DFT results

Task: estimate the HSE06 hybrid DFT result for tetragonal Mg3BeS4 in No. 121.
Answer: average volume per atom 20 A^3/atom

Task: estimate the r2SCAN meta-GGA result for Ta2Ga3As in Amm2.
Answer: average volume per atom 16 A^3/atom